Simulation summary

LDA+SOC run on Fr2NaTlF6 (Fm-3m) finished: C44 = 21.77 GPa, ν_VRH = 0.294, polycrystalline P-wave velocity = 3.186 km/s, polycrystalline transverse sound velocity = 1.722 km/s, θ_D from elastic constants = 220.7 K